Simulation summary

crystal	symmetry	case	theory	remark	defect formation energy at the valence band maximum (q = +3) [eV]	defect formation energy at the valence band maximum (q = +2) [eV]	defect formation energy at the valence band maximum (q = +1) [eV]	defect formation energy at the valence band maximum (q = 0) [eV]	defect formation energy at the valence band maximum (q = -1) [eV]
tetragonal Bi₄KF₁₃	I-4	substitutional O impurity at the F site, site 2c at 0 0.5 0.25, in the growth that favours it most	r²SCAN with HSE06 band edges	further charges may be stable	-1.37	-0.24	0.74	1.98	3.37